Simulation summary

Calculations on a rhenium-for-silicon substitution in alpha-quartz silicon dioxide (net spin moment: 4 μB for charge -1, 3 μB for charge -2, metastable defect configuration for charge -1) with HSE06 (remark: a lower electronic state was found; one vibration describes it poorly; such values missed their lab check) yield a S$_{HR}$ in charge state -1, from the geometry of charge state -2 of 80, an effective phonon energy at charge -1, -1/-2 configuration coordinate of 35 meV, a S$_{HR}$ in charge state -2, from the geometry of charge state -1 of 56, an effective phonon energy at charge -2, -1/-2 configuration coordinate of 42 meV and a luminescence band width at 0 K for capture of a hole by the defect with charge -2 of 0.52 eV.